Calculated properties

compound	symmetry	functional	result
tetragonal RbNaOsO4	I-4	r2SCAN shifted to the HSE06 gap	calculated offset of the absorption onset above the band gap 0.16 eV; photon energy hν at the 10 per micron onset of direct absorption 2.82 eV; α_direct at λ = 589 nm 0.00 per μm; ideal solar cell efficiency η (thickness L = 0.5 μm, direct absorption) 5.3 %
tetragonal Sr2Pd4Ge3As	P-4m2	r²SCAN	shear modulus 29.6 GPa; Young's modulus 80.3 GPa; negative ratio of transverse to axial strain 0.36; density 7.45 g/cm^3; bulk modulus −V(∂P/∂V) 93.1 GPa; universal anisotropic index 0.64
triclinic C7H7NS4W	P-1	r2SCAN+rVV10	average Bader volume of N 12.8 Å^3; average Bader volume of H 6.2 Å^3; average Bader volume of W 13.9 Å^3; average Bader volume of C 9.6 Å^3; average Bader volume of S 29.6 Å^3
trigonal Y2Pd4InAl	P-3m1	r²SCAN	Y 4d electron count per atom (filled states) 1.9; occupied Y 4d band center relative to the Fermi level -2.50 eV; Pd 4d electron count per atom (filled states) 9.3; occupied Pd 4d band center relative to the Fermi level -3.34 eV; In 5s electron count per atom (filled states) 1.2; occupied In 5s band center relative to the Fermi level -6.12 eV
rhombohedral Cd2Pd3O8	R-3m	r²SCAN	formation enthalpy -0.79 eV per atom
Y2MoSiO8	I-4	r2SCAN shifted to the HSE06 gap	n⊥c (λ = 589 nm) 2.16; n (E ∥ c, λ = 589 nm) 2.04
CsNaPtP2	Cmcm	r2SCAN+rVV10	average Bader volume of Cs 34.0 Å^3; average Bader volume of Na 10.3 Å^3; average Bader volume of Pt 23.9 Å^3; average Bader volume of P 28.1 Å^3
monoclinic La3Y	C2/m	r²SCAN	magnetic moment per atom 0.00 μB per atom